Calculated properties

[DFT-PBEsol] MgZnTe2 [P-4m2], +1.2% uniaxial strain along [001]: strain energy per atom = 0.422 meV per atom, longitudinal stress in uniaxial tension (+) or compression (−) = 0.391 GPa
[DFT-r2SCAN] Ge2S3SeSn2 [Cm], +2% biaxial strain in the (001) plane, other dimensions held (remark: doubtful: it relaxed to a cell whose proportions differ from the given one's by over 8%): strain energy per atom = 4.855 meV per atom, average in-plane stress (tensile positive) = 1.515 GPa
[MACE-MPA-0+D3(BJ) (machine-learned potential)] 2H-S2W, +3.38% shear strain between [11-20] and [0001]: strain energy per atom = 1.031 meV per atom, shear stress σ_s = 0.565 GPa
[PET-OMat-S+D3(BJ) (machine-learned potential)] Bi2OS2 [P4/nmm], +4.5% shear strain between [001] and [100]: strain energy per atom = 2.054 meV per atom, shear stress σ_s = 0.672 GPa
[DFT-r2SCAN] hexagonal BMg3N3, -3% biaxial strain in the (0001) plane: strain energy per atom = 18.13 meV per atom, average in-plane stress (tensile positive) = -8.102 GPa
[DFT-r2SCAN] SiSe2 [I-42d], +2.4% biaxial strain in the (001) plane: strain energy per atom = 1.923 meV per atom, average in-plane stress (tensile positive) = 0.518 GPa
[SevenNet-0+D3(BJ) (machine-learned potential)] MgCd2Zn2O5 [R3m], +1% biaxial strain in the (10-10) plane: strain energy per atom = 1.240 meV per atom, average in-plane stress (tensile positive) = 1.447 GPa
[MACE-MPA-0 (machine-learned potential)] CrInO2 [R-3m], +0.5% biaxial strain in the (11-20) plane: strain energy per atom = 0.653 meV per atom, average in-plane stress (tensile positive) = 1.531 GPa
[DFT-PBEsol] Al4InP4Sb [R3m], -3% uniaxial strain along [11-20]: strain energy per atom = 6.578 meV per atom, longitudinal stress in uniaxial tension (+) or compression (−) = -2.896 GPa
[rev-vdW-DF2] Ag2AuF6Na3 [C2/m], +1.6% biaxial strain in the (001) plane: strain energy per atom = 0.134 meV per atom, average in-plane stress (tensile positive) = 0.605 GPa
[MEAM (force field)] Cr2Mn [Cmcm], +0.8% biaxial strain in the (010) plane: strain energy per atom = 1.408 meV per atom, average in-plane stress (tensile positive) = 2.310 GPa
[DFT-r2SCAN] hexagonal CdSe, +1.5% uniaxial strain along [11-20]: strain energy per atom = 0.838 meV per atom, longitudinal stress in uniaxial tension (+) or compression (−) = 0.618 GPa
[r2SCAN-L] CuBS2 [I-42d], +0.75% biaxial strain in the (100) plane: strain energy per atom = 0.749 meV per atom, average in-plane stress (tensile positive) = 1.319 GPa
[GFN1-xTB (tight binding)] Be4OSe3 [P-43m], +1% uniaxial strain along [110]: strain energy per atom = 0.729 meV per atom, longitudinal stress in uniaxial tension (+) or compression (−) = 1.586 GPa
[rVV10] S7Se3Sn3Ti2 [P3m1], +1.5% uniaxial strain along [11-20], other dimensions held (remark: doubtful: the cells may differ in a second way, such as a distortion that only some of them made, so their differences needn't come from the stated change): strain energy per atom = 1.690 meV per atom
[DFT-r2SCAN] Si5C3 [I-42m], -1.5% uniaxial strain along [001]: strain energy per atom = 2.172 meV per atom, longitudinal stress in uniaxial tension (+) or compression (−) = -3.665 GPa